DFT results

rhombohedral In2GaAlAs4 (R3m), V_In^× center (site 2 of 2), 32-atom cell, chemical potentials of the pure elements by DFT (r2SCAN) (remark: doubtful) → E_f 3.4 eV